Calculated properties

When a (11-20) slab of ZnSiN2 (P3m1) (slab thickness = 6.1 Å) is calculated with HSE06@PBE, the calculated bandgap energy is 2.75 eV. When a (001) slab of PtSiS (P2_13) (slab thickness = 11.7 Å) is calculated with HSE06@PBE, the calculated bandgap energy is 1.15 eV. We ran r2SCAN on the (100) surface of BaMnGe (P4/nmm) (9.9 Å film) and found that its calculated bandgap energy is 0.00 eV. We ran HSE06@PBE on Al2InAsSb2 (I-4m2) and found that its calculated bandgap energy is 1.09 eV.